Computed values

[PET-MAD-S 1.6 (machine-learned potential)] Ti5Ir [C2/m] (remark: without LO-TO splitting): highest-frequency Γ mode without LO–TO splitting = 287 cm^-1